Q: What does r2SCAN meta-GGA give for Ga2TeS2 (space group No. 9)?
A: The total magnetic moment per atom is 0.00 μ_B/atom.

Q: What does DFT (PBEsol) give for Sr2Ag6In (space group P-3m1)?
A: The rigidity modulus is 13 GPa and the Young's modulus E is 37 GPa.

Task: estimate the r2SCAN meta-GGA result for Ca2ZnGa3 (space group No. 8).
Answer: total magnetic moment per atom 0.00 μ_B/atom

Task: estimate the r2SCAN meta-GGA result for GeVTe6 (space group No. 12).
Answer: rigidity modulus 11 GPa and Young's modulus E 26 GPa

Task: estimate the RPA, on RPBE's structures result for the (001) face of AgAu5Ge (space group No. 123).
Answer: adsorption energy of CO in the random phase approximation -0.05 eV

Q: What does r2SCAN meta-GGA give for the (130) face of TiFe5 (space group No. 65)?
A: The surface energy is 2.53 J/m2.

Task: estimate the r2SCAN meta-GGA result for ScRuIn (space group No. 189) (remark: with most of the surface rearranged).
Answer: weighted surface energy of the Wulff shape 1.23 J/m2, equilibrium crystal shape (ECS) flatness 1.255, elongation ratio of the Wulff shape 1, equilibrium morphology sphericity 0.93 and formation energy at a particle size of 5 nm -0.214 eV/atom

Q: What does r2SCAN+rVV10 give for Mg2HgTe3 (space group No. 9)?
A: The E_f is -0.73 eV/atom.

Q: What does r2SCAN meta-GGA give for the (101) face of Ag2MgSiSe4 (space group No. 7)?
A: The surface energy is 0.36 J/m2.

Q: What does r2SCAN meta-GGA give for nickel at an interstitial site (Ni_i) in V5Al2C3 (space group No. 166)?
A: The E_b of one added Ni atom is -1.45 eV, the ΔV_rel(Ni_i) is 10.9 Å³ and the change in total magnetic moment of the cell on adding one Ni atom is 0.00 μB.

Q: What does r2SCAN meta-GGA give for the (010) face of La4Ge3Sb (space group No. 65)?
A: The WF is 2.28 eV.

Q: What does an optimally tuned hybrid (PBE-based) give for Ruddlesden-Popper Sr2ZrO4 (space group No. 139)?
A: The tuned SR EXX fraction is 25.4 % and the mean-square spread of the Wannier orbital chosen for optimal tuning is 1.49 Å².

Q: What does r2SCAN+rVV10 give for Zn5TeSe4 (space group R3m)?
A: The E_f is -0.75 eV/atom.

Q: What does r2SCAN meta-GGA give for the (100) face of ordered CdTe0.2S0.8 (space group No. 119)?
A: The electron affinity χ from a semilocal functional is 4.75 eV and the semilocal IP is 5.64 eV.

Q: What does r2SCAN meta-GGA give for K2V3O8 (space group No. 100)?
A: The calculated density is 2.88 g/cm³, the energy above the convex hull of competing phases is -11 meV/atom and the crystal binding energy relative to isolated atoms is 5.54 eV/atom.

Task: estimate the r2SCAN meta-GGA result for the (112) face of PuPd2Si2 (space group No. 139).
Answer: surface energy 1.38 J/m2